DFT results

compound, space group, theory, theoretical density [g cm⁻³], atomisation energy per atom [eV per atom]
YHf2NbO8, "Cm, no. 8", DFT (r2SCAN), 7.86, 7.42